tetragonal Ga2InMg2 (100) (P4/mbm, tetragonal), In-terminated, with Ga beneath and, on the other side, Ga-terminated, with Mg beneath
functional: r²SCAN
mean surface energy γ: 0.62 J m⁻²
mean tensile surface stress τ (in-plane average): 0.8 N/m

V2O(PO4) (I41/amd), (101) surface, ending in O over O and 3 V and, on the other side, ending in 3 O over P
functional: r²SCAN
mean surface energy γ: 1.75 J m⁻²
mean tensile surface stress τ (in-plane average): 1.5 N/m

tetragonal Ir2Y3 (101) (I4/mcm, tetragonal), Y2Ir-terminated, with Y beneath and, on the other side, Y-terminated, with Ir beneath
functional: r²SCAN
mean surface energy γ: 1.29 J m⁻²
mean tensile surface stress τ (in-plane average): 1.0 N/m

cubic Mg4P6N12Se (211) (I-43m, cubic), terminated by half a layer of N, with N beneath and, on the other side, terminated by half a layer of N, with 2 P beneath
functional: r²SCAN
mean surface energy γ: 2.12 J m⁻²
mean tensile surface stress τ (in-plane average): -0.1 N/m

B19 PdTi (101), Pd-terminated, with Pd beneath and, on the other side, Ti-terminated, with Ti beneath
functional: r²SCAN
mean surface energy γ: 1.94 J m⁻²
mean tensile surface stress τ (in-plane average): 0.6 N/m

TiCu3 (Pmmn), (010) surface, ending in 2 Cu over TiCu and, on the other side, ending in TiCu over 2 Cu
functional: r²SCAN
mean surface energy γ: 2.10 J m⁻²
mean tensile surface stress τ (in-plane average): 1.1 N/m

monoclinic Al7Mg5O16 (001) (P2/m, monoclinic), O-terminated, with Al2O beneath and, on the other side, Mg-terminated, with 2 O and MgAl beneath
functional: r²SCAN
mean surface energy γ: 1.25 J m⁻²
mean tensile surface stress τ (in-plane average): 1.2 N/m

tetragonal Ni2ZnO4 (101) (I41/a, tetragonal), Ni-terminated, with Zn beneath and, on the other side, Zn-terminated, with 2 O beneath
functional: r²SCAN
mean surface energy γ: 1.60 J m⁻²
mean tensile surface stress τ (in-plane average): -0.8 N/m

monoclinic CuK2P4O12 (11-1) (Cc, monoclinic), O-terminated, with O and KCu beneath and, on the other side, O-terminated, with O and K beneath
functional: r²SCAN
mean surface energy γ: 0.38 J m⁻²
mean tensile surface stress τ (in-plane average): 0.2 N/m

monoclinic Al3Sc4Y2C3 (110) (C2/c, monoclinic), Sc-terminated, with ScC beneath and, on the other side, Sc-terminated, with C and Y beneath
functional: r²SCAN
mean surface energy γ: 1.54 J m⁻²
mean tensile surface stress τ (in-plane average): 0.4 N/m

monoclinic AuY6S5 (001) (C2/m, monoclinic), terminated by half a layer of Y, with 3 S beneath and, on the other side, terminated by half a layer of Y, with AuS2 beneath
functional: r²SCAN
mean surface energy γ: 1.35 J m⁻²
mean tensile surface stress τ (in-plane average): 0.2 N/m

double perovskite YBa2SbO6 (100), O-terminated, with 2 Ba beneath and, on the other side, YSbO4-terminated, with O beneath
functional: r²SCAN
mean surface energy γ: 1.16 J m⁻²
energy of occupied surface states above the valence band maximum: 0.42 eV
E_CBM − E_SS (lowest unoccupied surface state): 1.80 eV
mean tensile surface stress τ (in-plane average): 1.9 N/m

ytterbium ruthenate pyrochlore (111), terminated by 3 O, with YbRu3 beneath and, on the other side, terminated by 3 O, with O beneath
functional: r²SCAN
mean surface energy γ: 1.28 J m⁻²
mean tensile surface stress τ (in-plane average): 2.2 N/m

HfV2 (I4122), (001) surface, ending in 2 V over Hf and, on the other side, ending in Hf over 2 V
functional: r²SCAN
mean surface energy γ: 2.19 J m⁻²
mean tensile surface stress τ (in-plane average): 2.3 N/m

tetragonal gallium vanadate (112) (I-4, tetragonal), O-terminated, with 2 O beneath and, on the other side, O-terminated, with GaV beneath
functional: r²SCAN
mean surface energy γ: 0.70 J m⁻²
energy of occupied surface states above the valence band maximum: 0.57 eV
mean tensile surface stress τ (in-plane average): -0.2 N/m

monoclinic CdHg2S3 (33-1) (Cc, monoclinic), CdHg2S3-terminated, with CdHg2S3 beneath
functional: r2SCAN+rVV10
mean surface energy γ: 0.43 J m⁻²
mean tensile surface stress τ (in-plane average): 0.2 N/m